## a-InGaZnO4 cooled at a rate of 270 × 10¹² K/s, Zn atom (bonded to 4 O; 2.36 Å from the defect) at interstitial H (charge +1; as a hydroxyl; nearest metals Zn at 2.4 Å, Zn at 2.5 Å, Zn at 2.6 Å, Ga at 2.6 Å and In at 2.6 Å)
r²SCAN results
remark: such values missed their lab check; a learned potential made the glass
⁶⁷Zn quadrupole coupling C_Q (eQV_zz/h): -27.4 MHz
η (EFG): 0.88